First-principles data

LDA gives wurtzite-structure GaN containing 16.7 at.% zinc and 16.7 at.% hafnium relative to total cations (relaxed lattice parameters and positions (zero stress), one Ga32Zn8Hf8N48 SQS, no configurational averaging) (remark: not checked against measurements) a static permittivity perpendicular to c (at fixed strain) of 11.03 and a static permittivity along c (at fixed strain) of 13.89. LDA predicts that wurtzite ZnO with 50% Be on the cation sublattice (relaxed lattice parameters and positions (zero stress), one Zn24Be24O48 SQS, no configurational averaging) (remark: the same calculation in r2SCAN+rVV10 missed its lab check) has an optical permittivity perpendicular to c of 3.78 and an optical permittivity along c of 3.87. HSE06 on r2SCAN geometries gives heavily N-doped diamond (Fd-3m, doping concentration 1.4 × 10²¹ cm⁻³, 0.781% of C lattice sites) (periodic dopant array, charge state q = 0, cell fixed to the undoped r2SCAN lattice, local symmetry 3m, no SOC) (remark: not checked against measurements) a calculated mean energy of the majority-spin N p level in the gap (above the valence band edge) of 2.39 eV, a calculated bottom of the majority-spin N p level in the gap (above the valence band edge) of 2.14 eV, a calculated top of the majority-spin N p level in the gap (above the valence band edge) of 2.55 eV, a filling of the majority-spin N p level in the gap of 100 % and a share on N of the majority-spin N p level in the gap of 27 %. a mean-field microkinetic model on RPBE//rev-vdW-DF2 (worse than guessing on published processes) gives the CpMo(CO)2NO/H2O thermal ALD process for Mo on Mo(321) (doses: 10 Pa for 2 s then 100 Pa for 10 s, with 5 s purges) (remark: this model missed its lab check; every site acts as a step edge in the model; the model has no sink for the precursor's carbon, so any that stays limits growth; no sign that the precursor is stable; saturation is unsure, as dense layers rebuild the surface) a highest temperature of the ALD window (scanned from 50 to 400 °C) of 400 °C. transition-state theory on rev-vdW-DF2 on r2SCAN+rVV10 geometries gives one Ar atom in methyl-terminated OSG (SiCOH) with Me/Si ≈ 0.67 (Si27C18O45H54 cell) (remark: not checked against measurements; the glass is a bond-switching model; uncertain by an order of magnitude or more; a real film may be far more permeable; in some cells what the saddle joins is unconfirmed, or the top is approximate, as no saddle converged) a log10 of the permeability in mol/(m s Pa) (dilute gas, 25 °C, median over 5 cells) of -18.3, a log10 of the permeability in mol/(m s Pa) (dilute gas, 200 °C, median over 5 cells) of -16.5 and a log10 of the permeability in mol/(m s Pa) (dilute gas, 400 °C, median over 5 cells) of -15.6. transition-state theory on r2SCAN+rVV10 gives the reaction C2H3O2* + H2O → AcOH + OH* at a full inhibitor layer of acetic acid (bound by AcOH + OH* → C2H3O2* + H2O; 5.4 per nm²) on amorphous Al2O3 with 7.2 OH per nm² (1.11 nm² cell, gas at 10 Pa) (remark: this method missed its lab check on layers' densities and losses; one patch of a glass that a learned potential made; the slab has a lower form; with estimated vibrations) a Arrhenius activation energy of desorption of the gaseous product (250 °C) of 0.76 eV, a log10 of the prefactor of desorption of the gaseous product in s⁻¹ (250 °C) of 19.1 and a log10 of the rate constant of desorption of the gaseous product in s⁻¹ (250 °C) of 11.7. r2SCAN predicts that one impact of a neutral 5 eV O atom on bare Ru(0001) surface (incidence: normal, aim offset: 0.1 Å from the highest Ru, impact parameters: 0.10 Å (Ru, top) and 1.48 Å (Ru, 2.0 Å below top), slab: 0 K, frame: max. force on projectile) (remark: not checked against measurements; one trajectory, not a mean) has a potential energy (relative to the slab at rest and the projectile far away) of 4.20 eV. ωB97X-D3(BJ) gives the addition reaction MoO2I2 + N2H4 → MoO(NH2NH)(OH)I2 in the gas phase a reaction entropy at 298 K and 1 bar of -175.3 J/(mol K) and a zero-point contribution to the reaction enthalpy of 5.8 kJ/mol. ωB97M(2)//PBE0-D3(BJ) predicts that the gas-phase reaction Ga(iPr-amd)3 + H2O → Ga(OH)(iPr-amd)2 + HiPr-amd (iPr-amd: N,N'-diisopropylacetamidinato) (remark: not checked against measurements) has a reaction enthalpy at 298 K of 2.2 kJ/mol. LAK on r2SCAN geometries gives an O atom (bonded to 3 Ga; 2.86 Å from the defect) at an O vacancy holding one H (charge -1; as H on metal; the missing O was bonded to 3 Ga; nearest metals Ga at 1.4 Å, Ga at 1.6 Å, Ga at 2.2 Å, Ga at 3.4 Å and Zn at 3.4 Å) in amorphous gallium zinc oxide with an atomic Ga:Zn ratio of 2:1 (remark: such values missed their lab check; a learned potential made the glass; metals trap two of the electrons, and in HSE06 such forms are almost never as stable as charge +1) a quadrupole coupling C_Q of ¹⁷O of 5.06 MHz. HSE06 + transition-state theory with a kT/h prefactor predicts that a •C≡C3 dangling-bond defect centered on a top-layer Si site near the SiO2/4H-SiC{0001} interface (model 4) (0.9 Å into the 4H-SiC from interface 1, the Si face, (0001), of 4H-SiC against SiO2, total charge 0, reaction: C• + H2 → C-H + H) (remark: one path at one site in one model; this method missed its lab check) has a log10 of the zero-point-corrected forward rate per second (at 125 °C) of 7.1 and a log10 of the zero-point-corrected forward rate per second (at 400 °C) of 9.7. rev-vdW-DF2 predicts that the Si-terminated ZrSi2(021) surface with an adsorbed layer of atomic oxygen (lattice constants c < a < b) (slab area 0.92 × 10⁻¹⁴ cm² per cell) (remark: not checked against measurements; the surface itself rearranges; may be far too high, as forms that rebuild the surface were set aside) has a mean formation energy per adsorbate (15.3 per nm², against O2(g)) of -3.81 eV and a mean formation energy per adsorbate (17.5 per nm², against O2(g)) of -3.81 eV. DLPNO-CCSD(T)/CBS//B3LYP-D4 plus ωB97M-V/SMD solvation with no outer waters gives the formation of [MoO3(C2H4O2)]²⁻ from [MoO4]²⁻ and C2H6O2 in aqueous solution with release of H2O (ligand, in any protonation state: ethylene glycol) (remark: not checked against measurements, and ωB97M-V/SMD's mean absolute error on binding constants is 8.1 log units) a log10 of the equilibrium constant at 25 °C of -5.5. PBEsol + Boltzmann transport with a constant mean free path predicts that intermetallic NiBi3 (space group Pnma) (r2SCAN-relaxed structure, b < a < c) (remark: the same calculation in r2SCAN missed its lab check; without dispersion, so weakly bound layers or chains may lie too far apart; a component's sign depends on the scattering that is assumed; so anisotropic that a polycrystal's value can lie far from the mean) has an ordinary weak-field Hall coefficient at 295 K (negative if electron-like) (field along a) of 3.52 ×10⁻¹⁰ m³/C, an ordinary weak-field Hall coefficient at 295 K (negative if electron-like) (field along b) of 2.76 ×10⁻¹⁰ m³/C, an ordinary weak-field Hall coefficient at 295 K (negative if electron-like) (field along c) of 4.35 ×10⁻¹⁰ m³/C and an ordinary weak-field Hall coefficient at 295 K (negative if electron-like) (averaged over directions) of 3.54 ×10⁻¹⁰ m³/C. PBE0-D3(BJ)//ωB97X-D3(BJ) predicts that the gas-phase dissociative ionization e⁻ + AlMe2(SiMe3) → AlMe(SiMe3)⁺ + CH3 + 2 e⁻ (remark: not checked against measurements) has a thermochemical threshold energy at 0 K of 8.97 eV. transition-state theory on rev-vdW-DF2//r2SCAN+rVV10 gives the reaction O-Sn(NMe2)3* + NH3 → O-Sn(NH2)(NMe2)2* + HNMe2 (co-reactant's ligand exchange; following O-H* + Sn(NMe2)4 → O-Sn(NMe2)3* + HNMe2; the grafted Sn is bonded to one O of the surface) on hydroxylated (101) surface of α-cristobalite SiO2, 4.9 OH nm⁻², all single silanols (slab model with a 1.63 nm² lateral cell) (remark: r2SCAN+rVV10 missed its lab check on barriers; the products lie above the transition state) a log10 of the rate constant of crossing the barrier in s⁻¹ (from the adsorbed state, 300 °C) of 8.3 and a log10 of the rate constant of crossing the barrier in s⁻¹ (from the adsorbed state, 400 °C) of 8.8.